A vacancy of O in rutile SnO2 (P42/mnm) (charge +1, spin 1/2, about C2v symmetry, nucleus: Sn with 6 O at 2.05 to 2.09 Å, 3.7 Å from the atom with the most spin, mean of 4 alike) was studied in PBEsol on HSE06 geometries (remark: the isotropic part lacks core polarization), where its isotropic ¹¹⁹Sn hyperfine coupling a equals -359 MHz and its axial ¹¹⁹Sn hyperfine coupling b (A∥ = a + 2b) equals -2.90 MHz.